Computed values

TiNi₂Al [Fm3̄m]
functional: PET-OMat-S (machine-learned potential)
energy of formation: -0.6 eV per atom

WFeCo₂P₂(100) surface [Pmn2₁], 7.2 Å thick
functional: GGA-PBE
density of states within about 0.2 eV of the Fermi level: 0.998 states/eV per atom
spin polarisation near the Fermi level: -16.34 %
largest spin moment on one atom: 2.064 μB

ordered Sn₀.₅Si₀.₅O₂(010) surface [Cmmm], 13.0 Å thick
functional: MACE-MPA-0+D3(BJ) (machine-learned potential)
surface energy: 1.5 J/m²

K₃Ta₂NbO₉ [P4/mmm], Cl substituting for O (ClO) (site 2 of 4), 1 of 36 replaced
functional: revPBE
substitution energy: 2.9 eV

WMoS₂Se₂ [P3m1], neutral missing S atom (VS) (next to 3 Mo), supercell size: 24 atoms
functional: PBE+D3(BJ)
mean outward shift of the defect site's first shell of neighbours: -0.027 Å
largest shift of a host atom: 0.035 Å

ordered In₀.₅Ga₀.₅Se, 2D form
functional: HSE
electron affinity: 3.8 eV

MgLa₂TiO₆(010) surface [P2₁/c], 8.4 Å thick
functional: GGA-PBEsol
computed smallest direct gap: 3.102 eV

MgZn₂O₃ [Imm2]
functional: GGA-PBE
energy of formation: -1.8 eV per atom

clinoenstatite-type magnesium metagermanate(001) surface, 10.2 Å thick
functional: r²SCAN
electron affinity: 3.4 eV

LaYO₃ (lanthanum yttrium oxide) [R32], Sr substituting for Y (SrY), 1 of 6 replaced
functional: r²SCAN
substitution energy: 4.4 eV

monoclinic nickel tungstate, Ga substituting for Ni (GaNi), 1 of 4 replaced
functional: rSCAN
remark: doubtful: it includes the strain energy of another functional's geometry
substitution energy: -1.0 eV

CuCrTiS4 [Imma]
functional: GGA-PBEsol
net moment: 0.4 μB per atom

Ga5P2As3 [Imm2]
functional: DFT-LDA
remark: doubtful: it includes the strain energy of another functional's geometry
energy of formation: -0.4 eV per atom

ordered Cd₀.₅Hg₀.₅Te [P3m1], neutral Hg-on-Cd antisite defect (HgCd), supercell size: 36 atoms
functional: r²SCAN
mean outward shift of the defect site's first shell of neighbours: 0.006 Å
largest shift of a host atom: 0.006 Å

Janus SnSSe, 2D form, 3L
functional: r2SCAN+D3(BJ)
remark: doubtful
electron affinity: 5.7 eV

CsRbPtCl₆(110) surface [F4̄3m], 7.4 Å thick
functional: GGA-PBE
electron affinity: 4.6 eV

PbCl2-type barium chloride(001) surface, 14.0 Å thick
functional: rev-vdW-DF2
remark: doubtful: it includes the strain energy of another functional's geometry
surface energy: 0.4 J/m²

NiH [Fm-3m], (001) surface, 5.6 Å film
functional: GGA-PBE
work function: 4.8 eV

TiMoFe2 [P4/mmm], (110) surface, 4.2 Å film
functional: DFT-LDA
density of states within about 0.2 eV of the Fermi level: 0.938 states/eV per atom
largest spin moment on one atom: 0.000 μB

InGa₃B₂P₆ [P3m1], neutral missing P atom (VP) (site 1 of 6), supercell size: 36 atoms
functional: DFT-LDA
net spin moment of the cell: 0.999 μB
largest spin moment on one atom: 0.202 μB

ZrO₂ (zirconia) [P4₂/nmc], (100) slab, 5.4 Å thick
functional: GGA-PBE
remark: doubtful: it includes the strain energy of another functional's geometry
surface energy: 1.6 J/m²
experimental value: ZrO2 (tetragonal, P42/nmc): mean surface energy 0.9 J/m² (nanostructure, surface enthalpy, nanocrystalline samples, area from XRD crystallite size, oxide melt solution calorimetry)

NaGeN [P63mc], (11-20) surface, 9.3 Å film
functional: GGA-PBE
mean distance to the nearest neighbour: 2.092 Å
distance between the film's outermost nuclei: 9.187 Å
shortest distance between two atoms: 1.834 Å

ScInAl₂S₆ [R3], Hg substituting for Al (HgAl) (site 2 of 2), Hg doping level: 12.5%
functional: TPSS
remark: doubtful
net spin moment of the cell: 0.056 μB
largest spin moment on one atom: 0.005 μB

Ca₂PI(112̄0) surface [R3̄m], 17.2 Å thick
functional: DFT-LDA
ionization potential: 4.1 eV

AgInBi(100) surface [Imm2], 6.4 Å thick
functional: r²SCAN
remark: doubtful: it includes the strain energy of another functional's geometry
surface energy: 0.3 J/m²

WRu₃O₈ [Pmmm], neutral missing O atom (VO) (site 2 of 4), supercell size: 24 atoms
functional: r²SCAN
remark: doubtful: the cells may differ in a second way, such as a distortion that only some of them made, so their differences needn't come from the stated change
density of states within about 0.4 eV of the Fermi level: 0.653 states/eV per atom

CoNiSi₄(100) surface [C2/m], 12.3 Å thick
functional: GGA-PBEsol
surface energy: 1.6 J/m²

Cd₂HgZnTe₄ [I4̄], neutral Te-on-Hg antisite defect (TeHg), 40-atom supercell, elemental reference states
functional: GGA-PBE
defect formation energy: 1.5 eV

Ge₃C [P3m1]
functional: SCAN
density of states within about 0.4 eV of the Fermi level: 0.186 states/eV per atom

CdZn₂S₂Se(100) surface [I4̄m2], 7.9 Å thick
functional: HSE06@PBE
computed band gap: 2.8 eV

Sn3GeO8 [I-42m]
functional: r²SCAN
highest zone-centre vibration of the computed cell: 774.7 cm⁻¹

ordered Hf₀.₅Ti₀.₅Si(100) surface [Pmn2₁], 5.5 Å thick
functional: r²SCAN
work function: 4.0 eV